ordered InP0.5Sb0.5 [R3m, No. 160], +1.5% uniaxial strain along [0001]; LDA; theoretical electronic band gap 0.00 eV